Calculated properties

Compound	Space group	System	Functional	Remark	Result
TiCl4 adsorbed on the clean β-Ga2O3(010) surface	-	coverage 0.73 per nm², intact	r2SCAN+rVV10	not checked against measurements; partly dissociated, with a bond stretched by over 18%; the surface is metastable, as it has a lower form; a bond of the surface opens	adsorption energy (negative if bound) -3.40 eV
clean Cu(111) surface versus an a-SiO2 surface with 4.1 OH groups per nm²	-	initial uptake of HfCl4 after the inhibitor benzotriazole (100 Pa; a full layer wherever it stays), precursor at 10 Pa	transition-state theory on r2SCAN+rVV10 (no better than guessing on published processes)	this method missed its lab check on sticking probabilities; first steps on ideal surfaces, not a film's selectivity; one patch of a glass that a learned potential made; the limits are for a further step that takes 1 s or no time; the slab has a lower form; this approach missed its lab check on selectivity; uptake on Cu(111) is rough; uptake on SiO2 may be too low	lower limit of log10 of the uptake rate on Cu(111) over that on SiO2 (150 °C) -39.0; lower limit of log10 of the uptake rate on Cu(111) over that on SiO2 (250 °C) -32.9; lower limit of log10 of the uptake rate on Cu(111) over that on SiO2 (350 °C) -29.6; upper limit of log10 of the uptake rate on Cu(111) over that on SiO2 (150 °C) -26.6; upper limit of log10 of the uptake rate on Cu(111) over that on SiO2 (250 °C) -20.5; upper limit of log10 of the uptake rate on Cu(111) over that on SiO2 (350 °C) -17.2
otherwise H-terminated Si(110)	-	reaction Si2H6(g) → SiH3* + SiH3* (dissociative adsorption) at two bonded surface atoms (bare Si and bare Si), 1.25 nm² cell	HSE06-D3(BJ)//r2SCAN+rVV10	r2SCAN+rVV10 missed its lab check on barriers	activation barrier (from the adsorbed state) 0.39 eV; transition-state energy (relative to the separated reactants) -0.24 eV; reverse barrier 2.52 eV; overall barrier (largest rise from any state to a later one) 0.39 eV
Al2O3 (amorphous) contacted on both sides by TiN(001)	-	Al atom (bonded to 6 O at 1.84 to 2.18 Å; 4.1 Å into the amorphous Al2O3 from the electrode's outer plane) in a stack	r²SCAN	one small model of the interface; the stack has a lower, rebuilt form	Bader charge of Al (ground state) 2.60 e; gain of electrons on the atom with a core hole (in the bands within about 1 eV of the Fermi level) 0.05
a free-standing (10-10) film of 6 cation layers cut from wurtzite (P63mc) ZnO	-	2×1 cell, with 2 H2O taken up on each face per 34 Å² cell	r2SCAN+rVV10	not checked against measurements	surface stress along the cell's 6.46 Å edge (positive if tensile) 0.91 N/m; surface stress perpendicular to the cell's 6.46 Å edge (positive if tensile) 1.45 N/m; magnitude of the shear surface stress along the cell's 6.46 Å edge 0.00 N/m
cubic ruthenium silicide RuSi	Pm-3m	vacancy-mediated Ru self-diffusion jump, 2.91 Å jump with fractional vector 1, 0, 0	r²SCAN	not checked against measurements	energy barrier 4.03 eV
amorphous InGaZnO4 with a low mass density of 4.75 g cm⁻³	-	O atom (bonded to 2 In and 1 Zn; 3.29 Å from the defect) at an O vacancy holding two H (charge 0; as two H on metals; the missing O was bonded to 2 In, 1 Ga and 1 Zn; nearest metals Zn at 2.0 Å, Ga at 2.4 Å, In at 2.5 Å, In at 2.5 Å and Ga at 3.3 Å)	r²SCAN	not checked against measurements; a learned potential made the glass; with the core hole its sign may differ	initial-state O 1s binding-energy shift (relative to its element's mean in the defect-free film) -0.31 eV; initial-state O 1s binding-energy shift (relative to the same atom without the defect) 0.07 eV
α-cristobalite SiO2(101) with 4.9 single silanols per nm²	-	O atom (in Cl2HfO; bonded to Hf; accepting an H bond from O) of the adsorbed product of the step O-HfCl3* + O → O-HfOCl2* + Cl (earlier: HfCl4 binds at O-H and loses Cl as HCl), coverage 0.61 per nm²	r2SCAN ΔSCF on r2SCAN+rVV10 geometries	not checked against measurements; the product may have lower forms; less sure, as electrons probably drifted into a level that the hole pulls down; about the mean of a spin-split line	core-level O 1s binding-energy shift (relative to O bonded to 2 H in gaseous H2O) -3.17 eV; final-state (screening) part of the O 1s shift (relative to O bonded to 2 H in gaseous H2O) -4.43 eV
reactant complex of the gas-phase oxidative addition Rh(acac) + SiH2Cl2 → RhH(SiHCl2)(acac)	-	triplet; acac: acetylacetonate	ωB97X-D3(BJ)	-	Si-H distance (bond that the reaction breaks) 1.47 Å; Si-H Mayer bond order (bond that the reaction breaks) 0.96; Rh-Si distance (bond that the reaction forms) 2.31 Å; Rh-Si Mayer bond order (bond that the reaction forms) 0.70; Rh-H distance (bond that the reaction forms) 3.26 Å; Rh-H Mayer bond order (bond that the reaction forms) 0.00
cubic BAs	F-43m	substitutional P on the B site (PB), charge +2, no free-carrier scattering	HSE06 (partly with r2SCAN force constants) + T-matrix and Boltzmann transport	the same calculation in r2SCAN missed its lab check on dopants that give free carriers; from a small supercell, whose images affect the defect strongly	lattice thermal conductivity at 300 K (1e17 defects/cm³) 1610 W/(m K); lattice thermal conductivity at 300 K (1e18 defects/cm³) 1470 W/(m K); lattice thermal conductivity at 300 K (1e19 defects/cm³) 892 W/(m K); lattice thermal conductivity at 300 K (1e20 defects/cm³) 310 W/(m K); lattice thermal conductivity at 300 K (1e21 defects/cm³) 110 W/(m K)
polar orthorhombic (Pca21) HfO2	-	(111) film at 0% biaxial strain, uniform polarization reversal with the polar and spacer layers swapping roles	r2SCAN+rVV10	another path to the same state is lower	volume per cation site (at the transition state) 34.81 Å³; calculated band gap (at the transition state) 5.39 eV
surface decomposition of CH3CHO* to CH3CO* + H* on the Si termination of CoSi2(111)	-	-	harmonic transition-state theory on optB88-vdW//rev-vdW-DF2	the same calculation in rev-vdW-DF2 missed its lab check on barriers	log10 of the forward rate constant in s⁻¹ (200 °C) 6.2; log10 of the forward rate constant in s⁻¹ (300 °C) 7.4; log10 of the forward rate constant in s⁻¹ (400 °C) 8.3; log10 of the backward rate constant in s⁻¹ (300 °C, per site at unit coverages) 5.2; log10 of the reaction probability per collision from the gas (300 °C) -1.8